First-principles data

With DFT (r2SCAN), we obtain for the H-Hf pair (H_i–Hf_La) in hexagonal La2O3 (P-3m1) (q = +2, 4-fold coordinated O site, host O–La bond lengths 2.37–2.45 Å) a Bader charge of one O atom 0.5 Å from the defect center of -1.36 e, a Bader charge of one O atom 2.5 Å from the defect center of -1.42 e, an O Bader charge averaged over 2 atoms located 2.7 Å from the center of the defect of -1.35 e, a Bader charge of one La atom 2.8 Å from the defect center of 2.09 e, a Bader charge of one O atom 3.1 Å from the defect center of -1.41 e and a La Bader charge averaged over 2 atoms located 3.2 Å from the center of the defect of 2.10 e. Calculations on a surface O atom (bonded to H and Si, and to Ta of the adsorbate; donating an H bond to O; level with the adsorbate-free surface's top heavy atom) beside intact adsorbed Ta(OMe)5 on α-cristobalite SiO2(101) with 4.9 single silanols per nm² (coverage 0.61 per nm²) with r²SCAN on r²SCAN+rVV10 geometries yield a ground-state Bader charge of O of -1.51 e and a net Bader charge of the core-ionized oxygen atom, core-hole charge included of -1.04 e. With r²SCAN on r²SCAN+rVV10 geometries, we obtain for a surface O atom (bonded to H and Hf, and to Hf of the adsorbate; accepting an H bond from O; 2.1 Å below the adsorbate-free surface's top heavy atom) beside the adsorbed product of the step O-Hf(NMe2)3* + H2O → O-Hf(NMe2)2(OH)* + HNMe2 (earlier: Hf(NMe2)4 binds at O-H and loses NMe2 as HNMe2) on OH-terminated amorphous HfO2 (6.7 OH nm⁻²) (at a coverage of 0.84/nm²) (remark: one small patch, and a learned potential made the glass; the product may have lower forms) a ground-state Bader charge of O of -1.31 e and a net Bader charge of the core-ionized oxygen atom, core-hole charge included of -0.87 e. With DFT (r2SCAN), we obtain for the vacancy-Mg pair (V_Al–Mg_Al) in rhombohedral AlLaO3 (R-3c) (charge -2, atom: O with 1 O at 1.49 Å and 3 La at 2.32 to 3.21 Å, 1.6 Å from the defect) a ground-state Bader charge of O of -0.71 e and a Bader charge difference Δq of O (defective minus pristine crystal) of 0.84 e. With DFT (r2SCAN), we obtain for an O atom (bonded to 2 Zr at 2.14 to 2.18 Å and 2 Hf at 2.18 to 2.19 Å; 2.8 Å from the defect's centre; 4.3 Å into the orthorhombic Hf0.5Zr0.5O2 from the electrode's outer plane that the polarization points towards) at an O vacancy (1.5 Å outside the electrode's outer plane that the polarization points towards) in a stack of TiN(111)/orthorhombic Hf0.5Zr0.5O2/TiN(111) stack with 5.6 additional O atoms per nm² (remark: one small model of the interface; the oxide has a head-to-head domain wall; includes a wider rearrangement of the stack; atoms move off their sites) a ground-state Bader charge of O of -1.38 e and a number of screening electrons drawn onto the core-hole atom in states within roughly 1 eV of the Fermi energy of 0.00. With DFT (r2SCAN), we obtain for the Ge-Ge pair (Ge_Zr–Ge_Zr) in monoclinic O2Zr (P2_1/c) (q = 0) a Bader charge of one O atom 1.2 Å from the defect center of -1.29 e, a Bader charge of one O atom 2.0 Å from the defect center of -1.30 e, a Bader charge of one O atom 2.1 Å from the defect center of -1.29 e, a Bader charge of one O atom 2.3 Å from the defect center of -1.29 e, a Bader charge of one O atom 2.7 Å from the defect center of -1.32 e and a Bader charge of one O atom 2.8 Å from the defect center of -1.34 e. With r²SCAN on r²SCAN+rVV10 geometries, we obtain for an O atom (in CHO2; bonded to C; accepting an H bond from N) of the adsorbed product of the step NH2* + HCOOH → O2CH* + NH3 on (10-10) surface of β-Si3N4 with NH2 and NH coverages of 4.5 and 4.5 nm⁻² (at a coverage of 0.76/nm²) (remark: the product may have lower forms) a ground-state Bader charge of O of -1.20 e. Calculations on an O atom (bonded to C, and to 2 Mo of the surface; one of 2 alike) of intact adsorbed tricarbonyl(1,3-cyclohexadiene)ruthenium on Mo(110) surface with a 1/2 ML (2×1) oxygen overlayer in threefold sites (at a coverage of 0.89/nm²) with r²SCAN on r²SCAN+rVV10 geometries (remark: a bond of the surface opens) yield a ground-state Bader charge of O of -1.14 e, a net Bader charge of the core-ionized oxygen atom, core-hole charge included of -0.76 e, a screening electrons gained by the adsorbate with the core hole (Bader count, which overstates charge transfer) of 0.83 and a spread of initial-state O 1s binding-energy shifts over like sites (maximum minus minimum) of 0.26 eV. With DFT (r2SCAN), we obtain for tetragonal IrO2 (P4_2/mnm) (rutile phase) a Bader charge of O on the site beside 3 Ir of -0.92 e and a Bader charge of Ir on the site beside 6 O of 1.83 e. With DFT (r2SCAN), we obtain for N on O's site next to Zn on Ga's site in beta-Ga2O3 (C2/m) (charge 0, on the O site with 3 Ga at 1.84 to 1.94 Å and the Ga site with 4 O at 1.84 to 1.87 Å) a Bader charge of one O atom 2.1 Å from the defect center of -0.94 e, a Bader charge of one O atom 2.3 Å from the defect center of -1.29 e, a Bader charge of one Ga atom 2.3 Å from the defect center of 1.84 e, a Bader charge of one O atom 2.4 Å from the defect center of -1.29 e, a Bader charge of one Ga atom 2.6 Å from the defect center of 1.94 e and a Bader charge of one O atom 2.6 Å from the defect center of -1.28 e. Calculations on the Ga-Cl pair (Ga_Al–Cl_O) in corundum (Al2O3) (q = -1) with DFT (r2SCAN) yield a Bader charge of one O atom 4.3 Å from the defect center of -1.67 e and a Bader charge of one O atom 5.0 Å from the defect center of -1.67 e. Calculations on the Hf-F pair (Hf_Y–F_O) in cubic O3Y2 (charge 0, on the Y site with 6 O at 2.25 to 2.33 Å, atom: O with 1 Hf at 2.07 Å and 3 Y at 2.33 to 2.40 Å, 2.1 Å from the defect) with DFT (r2SCAN) yield a ground-state Bader charge of O of -1.45 e and a Bader charge difference Δq of O (defective minus pristine crystal) of 0.02 e.